compound & symmetry & system & method & result \\
\hline
Hf$_4$ZrSe$_5$Te$_5$ & P3m1 & neutral Hf vacancy (site 2 of 4), 45-atom cell & rev-vdW-DF2 & DOS near E$_F$ (about ±0.4 eV) 0.261 states/eV per atom \\
α-cristobalite GeO$_2$ & - & neutral H in an interstitial position, 24-atom cell, Ge-rich & r2SCAN & formation energy 1.8 eV \\